When a-ZrO2 with a Zr3Fe overlayer is calculated with DFT-r2SCAN (remark: a learned potential made the glass; this method failed a lab check: effective work function on HfO₂), the effective work function is 3.679 eV.
When an Ir(001)/LiTaO3(10−10) stack is calculated with r2SCAN+rVV10, the interlayer distance at the interface is 1.69 Å.